DFT results

ωB97X-D3(BJ) predicts that the post-reaction complex of the ligand exchange PtF₆ + AlH(CH₃)₂ → PtHF₅ + Al(CH₃)₂F in the gas phase (triplet) has an entropy difference ΔS vs. free reactants (298 K, 1 bar) of -123.5 J/(mol K), a F···Al separation in the shorter of the additional bonds joining the reactants of 1.84 Å, a F–Al Mayer bond order (shorter extra bond linking the reactants) of 0.59, a d(F–Al) of the longer extra bond linking the two reactants of 1.88 Å, a MBO(F–Al) for the longer additional inter-reactant bond of 0.54 and a net Hirshfeld charge on the first reactant moiety of -0.51 e.
RPBE//rev-vdW-DF2 predicts that the decomposition of adsorbed SiCl₂I to adsorbed SiClI and adsorbed Cl on silicon-terminated TiSi(210) (indexed with b < c < a) (remark: not checked against measurements) has a surface reaction energy ΔE, each adsorbate in its own cell of -0.09 eV.
HSE06 (relaxed in HSE06) gives a peroxide defect formed by hole self-trapping (charge state +2) in low-density a-InGaZnO₄ (4.75 g/cm³) (on atoms within a few Å of an O site at the top of the valence band, originally bonded to Zn at 1.85 Å, Zn at 1.91 Å, In at 2.08 Å) (remark: a learned potential made the glass; not checked against measurements, and a related check on crystals missed; one site in one model; includes a lasting rearrangement of the glass) an effective Hubbard correlation energy U of the defect of -0.23 eV.
HSE06 on r2SCAN+rVV10 geometries gives Sc-doped polar orthorhombic Hf₀.₅Zr₀.₅O₂ (Pca2₁) with Sc on 6.25% of cation sites and charge-compensating vacancies on 1.56% of O sites ((001) film at -3% biaxial strain, one quasi-random Hf15Zr15Sc2O63 cell, uniform polarization reversal through the tetragonal structure) (remark: not checked against measurements) a ferroelectric switching barrier of 43.8 meV per formula unit.
PBE0-D3(BJ)//ωB97X-D3(BJ) gives the electron-induced loss of a singly charged fluorine cation from gas-phase SiHF₂Cl leaving neutral SiHFCl and 2 free electrons (remark: not checked against measurements) a 0 K thermochemical limit for the reaction of 23.98 eV.
rev-vdW-DF2 gives the band of the Si-O stretch of OH bonded to Si (mixed with the motion of the slab's own bonds; the lower in wavenumber of 2 such; one mode per cell) on α-quartz SiO2(0001) with 9.7 geminal silanols per nm² (1.4 nm² cell) a mean bond length ⟨r⟩ of the stretching bonds of 1.650 Å.
DFT (LDA) predicts that an AbA BcB-stacked WSe₂ bilayer at 0° twist (sites lettered from the bottom, anions in capitals, doped by two symmetric gates, carriers at 300 K, atoms held fixed) (remark: not checked against measurements) has a fraction of carriers in layer 1 from the bottom at an electron density of 0.3×10¹³ cm⁻² of 0.59, a fraction of carriers in layer 2 from the bottom at an electron density of 0.3×10¹³ cm⁻² of 0.41, a fraction of carriers in layer 1 from the bottom at an electron density of 1×10¹³ cm⁻² of 0.58, a fraction of carriers in layer 2 from the bottom at an electron density of 1×10¹³ cm⁻² of 0.42, a fraction of carriers in layer 1 from the bottom at an electron density of 3×10¹³ cm⁻² of 0.57 and a fraction of carriers in layer 2 from the bottom at an electron density of 3×10¹³ cm⁻² of 0.43.
B2GP-PLYP-D3(BJ)//ωB97X-D3(BJ) predicts that the gas-phase dissociative ionization e⁻ + TiF4(NMe3) → TiF3(NMe3) + F⁺ + 2 e⁻ (remark: not checked against measurements) has a 0 K thermochemical limit for the reaction of 22.74 eV.
ωB97X-D3(BJ) gives gaseous RhHCl⁺ (triplet, rearranged, cation of: chlorohydridorhodium) a ZPVE of 0.229 eV.
HSE06 ΔSCF on r2SCAN geometries gives an In atom (neighbours O at 2.07, 2.08, 2.10 and 2.13 Å; nearest metal Ga at 3.12 Å; 2.49 Å from the defect) at interstitial H (charge +1; as a hydroxyl; nearest metals Zn at 2.4 Å, In at 2.5 Å, Zn at 2.5 Å, In at 2.6 Å and In at 2.6 Å) in amorphous In-Ga-Zn-O (In:Ga:Zn = 4:2:3) (remark: not checked against measurements; a learned potential made the glass; without the cell's charged background, about 0.2 eV higher per unit of positive charge) an In 3d chemical shift in binding energy, referenced to the average of all In sites in the defect-free film of 0.40 eV.
DFT-r2SCAN predicts that cobalt on a ruthenium site at an I2-type (0001) stacking fault in Ru (space group P6₃/mmc) (remark: not checked against measurements) has an E_seg at the site nearest the fault plane, negative for binding of -0.120 eV.
DFT-r2SCAN gives the Y(Hf)-Si(Hf) associate in monoclinic HfO₂ (space group P2₁/c) (charge -1, C1 symmetry, atom: the defect's Si, with 4 O as neighbours) (remark: the structure may be metastable in r2SCAN) an on-site force constant along the stiffest axis (all other atoms fixed) of 46.8 eV/Å², an intermediate principal value of the onsite force-constant tensor Φii (all other atoms clamped) of 40.5 eV/Å² and an on-site IFC (softest axis, other atoms fixed) of 27.1 eV/Å².
rev-vdW-DF2 predicts that the reaction AlH2(Me-amd)* → AlH2* + Me-amd* on Ir(111) (Me-amd: N,N'-dimethylacetamidinate) (remark: this method missed its lab check) has an ETS relative to the gas-phase reactant of -3.51 eV.
harmonic transition-state theory on r2SCAN+rVV10//rev-vdW-DF2 gives the reaction CoCp(CO)2* → Co(CO)2* + (Cp)* on Co/Si-terminated CoSi2(110) (remark: the same calculation in rev-vdW-DF2 missed its lab check on barriers; it probably has a faster way to split) a log10 k_fwd (s⁻¹) at 200 °C of 10.5, a log10 k_fwd (s⁻¹) at 300 °C of 11.0, a log10 k_fwd (s⁻¹) at 400 °C of 11.4, a log10 of the reverse rate constant in s⁻¹ at 300 °C, per site at unit coverages of 5.7 and a log10 of the reactive sticking probability at 300 °C of 0.0.
DFT-PBEsol gives a magnesium adatom on molybdenum (110) (remark: the same calculation in r2SCAN+rVV10 missed its lab check on barriers) an adatom migration barrier for hopping in the most favorable direction of 0.186 eV.
B2GP-PLYP-D3(BJ)//ωB97X-D3(BJ) predicts that the gas-phase dissociative ionization e⁻ + 1-C4F8 → CF2CFCF2 + CF3⁺ + 2 e⁻ (parent molecule: octafluoro-1-butene) (remark: this method's mean absolute error is over its lab check's limit) has a 0 K thermochemical limit for the reaction of 12.71 eV.
r2SCAN+rVV10 gives the reaction Si2H6(g) → SiH3* + SiH3* (dissociative adsorption; the two halves go to facing atoms of two dimer rows) at whichever two nearby dimer atoms give the lowest path (bare Si and bare Si) on clean Si(001)-(2×1) surface, εxx = εyy = −3.0% (2.22 nm² cell) a ZPE(TS) − ZPE(adsorbed state) of 0.01 eV, a ZPE correction to the apparent activation barrier, measured from the separated reactants of 0.03 eV and a ZPE correction to the adsorption energy of the unreacted adsorbed state of 0.02 eV.
RPBE ΔSCF on r2SCAN+rVV10 geometries gives a surface W atom (bonded to 10 W, and to O of the adsorbate; level with the adsorbate-free surface's top heavy atom; one of 4 alike) beside reacted H2O2 (split into 2 × OH (on W)) on clean W(110) (coverage 0.88 per nm²) (remark: its lab check passed, but had no case like this; other products may be lower) a W 4f7/2 BE (vs. EF, one-point calibration to experiment) of 31.28 eV and a W 4f7/2 BE shift from the substrate signal of -0.11 eV.
DFT-r2SCAN predicts that a single interstitial Ni atom in a-CaMgSi₂O₆ (charge 0, mean over cells) (remark: a learned potential made the glass) has a Bader atomic charge of Ni at the migration starting point of 0.02 e, a net magnetic moment (spin) before the hop of 0 μB, a nearest-neighbor distance of Ni in the initial state of migration of 1.83 Å and an initial-state strain energy of the glass matrix for migration of 1.80 eV.
dielectric-dependent range-separated hybrid r2SCAN predicts that C adatom on freestanding monolayer 1T-HfS₂ has a most stable charge state for EF at midgap of 0.00 e, a stable charge state, max. of 2 e and a q_min (stable charge states) of 0.00 e.
DFT-HSE06 gives the point defect Feᵢ in 4H-SiC (4H polytype, charge +1, spin 3/2, about C3v symmetry, nucleus: C with 4 Si at 1.88 to 1.89 Å, 4.99 Å from the atom with the most spin, mean of 3 alike) a smallest-magnitude principal component of the carbon-13 HFC tensor of 0.83 MHz, an intermediate-magnitude principal value of the ¹³C hyperfine tensor of 0.86 MHz, a ¹³C hyperfine principal value Azz (largest in magnitude) of 1.58 MHz and a part of the ¹³C hyperfine constant a_iso due to core-electron spin polarization of -0.07 MHz.
ωB97M-V/C-PCM//B3LYP-D4 gives the Si-N cleavage reaction in silicon nitride wet etching by aqueous OH⁻ (model cluster Si(NH₂)F₂-NH₂) (3 further explicit waters, etchant at 1 mol/L, associative path) (remark: this method missed its lab check; the change with temperature is unreliable; ωB97M-V's Si-N barriers are far below those from measured etch rates) a log10 of the per-bond transition state theory rate in s⁻¹ at 80 °C in 1 M etchant of 5.3.
scalar-relativistic r2SCAN gives the isolated neutral C–Tc diatomic system (lowest electronic state found) an energy of the HOMO with the atoms 0.15 Å apart of -3.06 eV, an energy of the HOMO with the atoms 0.2 Å apart of -3.12 eV, an energy of the HOMO with the atoms 0.25 Å apart of -4.34 eV, an energy of the HOMO with the atoms 0.3 Å apart of -4.27 eV, an energy of the HOMO with the atoms 0.35 Å apart of -3.91 eV and an energy of the HOMO with the atoms 0.4 Å apart of -3.65 eV.
B3LYP-D4/C-PCM gives the transition state in the aqueous cleavage of the Si-C bond of Si(CH3)3-CH3 (a cluster model of a low-k organosilicate) by F⁻ (3 further explicit waters, etchant at 1 mol/L, direct path with no adduct; at this point: Si-F forms, Si-C breaks and 2 H transfers) a Si–C(leaving group) distance of 2.663 Å, a magnitude of the unstable-mode frequency of 544 1/cm, a length of the forming Si–F bond of 1.760 Å and a ∠(forming bond, bond to LG) of 179 deg.
PBE0-D3(BJ) gives the gas-phase reaction Ga(OMe)3 + NH3 → Ga(NH2)(OMe)2 + MeOH (remark: not checked against measurements; the saddle lies below the separated products; the reactants first form a complex; the barrier from the reactants' complex may be much higher) a one-step activation enthalpy at 298 K relative to the separated reactants of -34.1 kJ/mol and an activation entropy at 298 K and 1 bar for a single step, relative to separated reactants of -154 J/(mol K).
DFT-r2SCAN predicts that Hf-doped InGaZnO₄ (R3m, 4% of Ga sites, 4.9×10²⁰ cm⁻³) (crystal with Ga and Zn in separate layers, periodic array of neutral dopants, at the undoped r2SCAN lattice, no spin-orbit coupling) (remark: not checked against measurements) has a free electrons per dopant of 1.
RPBE-D3//r2SCAN+rVV10 gives TiBr₄ on a suspended single layer of MoS₂ (coverage 0.72 per nm², intact) (remark: not checked against measurements) an E_ads (negative for stable adsorption) of -0.57 eV.
PBEsol on HSE06 geometries predicts that Cu on Ti's site in rutile TiO2 (space group P42/mnm) (charge 0, spin 3/2, about C1 symmetry, nucleus: Ti with 6 O at 1.88 to 2.10 Å, 3.49 Å from the atom with the most spin) (remark: a lower, rearranged state exists) has a local spin population from Voronoi analysis of 0.003 electrons.
PW6B95-D3(BJ)//ωB97X-D3(BJ) gives Rh(CH₂CHCH₂)(CO)₂ + H₂ → RhH₂(CH₂CHCH₂)(CO)₂ (gas phase, oxidative addition) (remark: the same calculation in ωB97M-V missed its lab check on transition metals' reaction enthalpies; a species has a lower, rearranged form) a H(products) − H(reactants) at 298 K of 45.1 kJ/mol.
scalar-relativistic r2SCAN gives the isolated neutral Mg–Cr diatomic system (lowest electronic state found) an energy of the HOMO with the atoms 1.6 Å apart of -3.57 eV, an energy of the HOMO with the atoms 1.8 Å apart of -3.60 eV, an energy of the HOMO with the atoms 2 Å apart of -3.65 eV, an energy of the HOMO with the atoms 2.2 Å apart of -3.73 eV, an energy of the HOMO with the atoms 2.4 Å apart of -3.81 eV and an energy of the HOMO with the atoms 2.6 Å apart of -3.89 eV.
a collision-limit estimate on r2SCAN-D4//PBE0-D3(BJ) gives the gas-phase reaction Co(SiCl3)(CO)4 → Co(CO)4 + SiCl3 (remark: not checked against measurements) a log10 k∞ (s⁻¹), upper bound, 200 °C of -6.6, a log10 k∞ (s⁻¹), upper bound, 300 °C of -1.9 and a log10 k∞ (s⁻¹), upper bound, 400 °C of 1.5.
HSE06 on r2SCAN+rVV10 geometries gives a free-standing (100) film of 6 cation layers cut from polar orthorhombic (Pca21) ZrO2 (polar axis c, with 1 × (O replaced by 2 Cl) on each face per 26 Å² cell) (remark: this method missed its lab check; the k-mesh can miss a band edge) an ionization energy from the bulk VBM averaged over both surfaces of 9.27 eV.